Within PBE+rVV10L, monoclinic MnRhP$_{4}$ [No. 10] is found to have a net magnetic moment μ of 0.02 μB/atom.

Within vdW-DF-cx, the (110) surface plane of cubic FeIrAl$_{2}$ [No. 225] (t$_{film}$ = 8.3 Å) is found to have a net magnetic moment μ of 0.32 μB/atom.

The (110) surface plane of tetragonal MnNiAl$_{2}$ [No. 123] (t$_{film}$ = 7.8 Å) was studied in rev-vdW-DF2, where its net magnetic moment μ equals 0.62 μB/atom.

Within DFT-PBE, a (11$\bar{2}$0) surface slab of PdAu (thickness ≈ 7 Å, indexed as {110} in the underlying cubic cell, Ni substituted for the outermost Pd) is found to have a net magnetic moment μ of 0.22 μB/atom.

Within optB88-vdW, monoclinic HfVS$_{4}$ [No. 10] is found to have a net magnetic moment μ of 0.17 μB/atom.

Within PBE+D3(BJ), tetragonal Fe$_{2}$PBr [No. 99] is found to have a net magnetic moment μ of 1.11 μB/atom.

The (110) surface plane of L10 CoPt (t$_{film}$ = 3.8 Å) was studied in DFT-PBEsol, where its net magnetic moment μ equals 1.27 μB/atom.

The (010) surface plane of orthorhombic CrNb$_{2}$CN$_{2}$ [No. 44] (t$_{film}$ = 4.3 Å) was studied in DFT-PBEsol, where its net magnetic moment μ equals 0.29 μB/atom.

Within r2SCAN+D3(BJ), the (110) surface plane of cubic Cs$_{2}$MoTlF$_{6}$ [No. 225] (t$_{film}$ = 6.8 Å) is found to have a net magnetic moment μ of 0.30 μB/atom.

Within DFT-PBEsol, the (10$\bar{1}$0) surface plane of trigonal CoCu [No. 164] (t$_{film}$ = 4.3 Å) is found to have a net magnetic moment μ of 0.84 μB/atom.

Within DFT-r2SCAN, a (110) surface slab of titanium dioxide (TiO$_{2}$) (approximately 10 Å thick, with Se on the outermost O sites) is found to have a net magnetic moment μ of 0.03 μB/atom.

A (110) surface slab of NbRh (approximately 8 Å thick, with Co on the outermost Rh sites) was studied in DFT-PBEsol (remark: doubtful), where its net magnetic moment μ equals 0.16 μB/atom.